DFT results

Task: estimate the DFT (r2SCAN) result for the (111) surface of fluorite cadmium fluoride (space group Fm-3m, no. 225) (15.6 Å thin film).
Answer: surface formation energy 0.5 J/m^2